1. MgBi2O (magnesium bismuth oxide) (Pmna): r2SCAN meta-GGA width of the hyperbolic range of photon energy 0.12 eV, chroma C* 1, lightness L* 96, redness a* -1, yellowness b* 0.0, least plasma energy over polarisations 0.04 eV